Calculated properties

At the DFT (r2SCAN) level, ordered Hg0.4Zn0.6Se0.8Te0.2 (space group R3m) shows an average volume per atom of 27 Å³/atom.
According to hybrid DFT (HSE06), an isolated sheet of HfSnPtS6 (space group P312) (1 monolayer) has a calculated Eg of 2.5 eV.